DFT results

| formula | symmetry | system | theory | remark | result |
|---|---|---|---|---|---|
| interstitial O near the Al$_2$SiO$_5$/GaN(0001) interface | - | 0.4 Å into the amorphous Al2SiO5 from interface 2, the N face, (000-1), of GaN against Al2SiO5, bonded to 1 H + 1 N at charge 0, bonded to 2 Al at charge -2 | DFT (r2SCAN) | one site in one model; includes a wider rearrangement of the stack; the defect moves or rebonds away from this site; the same calculation in HSE06 missed its lab check | transition level above valence band of GaN (0/-2) 0.03 eV |
| substitutional H on an O site in amorphous indium gallium oxide (In/Ga = 1/1) | - | mean over sites | HSE06 (relaxed in HSE06) + transition-state theory with r2SCAN prefactors | a learned potential made the glass; not checked against measurements; in r2SCAN it would probably ionise first at some sites; leaves out hops that are too fast for the theory, which lowers the mean | log10 of the lowest-barrier hop's rate per second (charge +1, H moves among the metals, at 400 °C) 1.5 |
| TiSi2 | Cmcm | interstitial O | DFT (r2SCAN) | - | relaxation volume (216-site supercell) 11.1 Å³ |
| H-covered diamond(001)-2×1 | - | reaction NH2(g) + H* → NH3(g) (abstraction by a radical) at a surface C atom, 1.01 nm² cell | HSE06-D3(BJ)//r2SCAN+rVV10 with a ωB97M-V cluster correction | not checked against measurements | adsorption energy before reaction (negative if bound) -0.12 eV; reaction energy (from the separated reactants to the separated products) -0.16 eV; reaction energy (from the separated reactants to the adsorbed products, before desorption) -0.37 eV; desorption energy of the gaseous product 0.21 eV |
| CH$_3$CH$_2$CH$_3$/Ni$_2$Al$_3$(10$\bar{1}$1) (Al-terminated) | - | - | rev-vdW-DF2 | this method missed its lab check on binding energies | harmonic free energy of adsorption at 10 Pa (200 °C) 0.73 eV; harmonic free energy of adsorption at 10 Pa (300 °C) 0.94 eV; harmonic free energy of adsorption at 10 Pa (400 °C) 1.14 eV |
| conversion of surface-bound cyclo[C(CH$_3$)(SiI)CHCHCHCH] to surface-bound cyclo[C(CH$_3$)(Si)CHCHCHCH] and one iodine adatom on the scandium/silicon-terminated (010) face of ScSi (cell edges c < a < b) | - | - | optB88-vdW//rev-vdW-DF2 | the same calculation in rev-vdW-DF2 missed its lab check | activation barrier from the adsorbed reactant 0.02 eV |
| CH$_3$CH(CH$_3$)OH(ads) → CH$_3$CH(CH$_2$)OH(ads) + H(ads) on Me-amd-precovered (2.5 nm⁻²) Rh(111) | - | 1.57 nm² cell, Me-amd: N,N'-dimethylacetamidinate | harmonic transition-state theory on rev-vdW-DF2 | this method missed its lab check on clean surfaces' barriers; may be too fast, as any rise to the separated fragments isn't counted | log10 of the forward rate constant in s⁻¹ (200 °C) 5.3; log10 of the forward rate constant in s⁻¹ (300 °C) 6.4; log10 of the forward rate constant in s⁻¹ (400 °C) 7.3 |
| otherwise uncovered (110) surface of InAs | - | reaction Ga(CH3)2* → GaCH3* + CH3* (decomposition of an adsorbed fragment; the group's CH3 moves to a surface In atom that is bonded to its site, and its Ga atom bonds to a surface As atom that is two bonds from its site) at two bonded surface atoms (In-CH3 and As-Ga(CH3)2), 1.57 nm² cell | RPBE//r2SCAN+rVV10 | not checked against measurements | reaction energy 0.47 eV; reaction energy (to the product, at the best site found) 0.16 eV |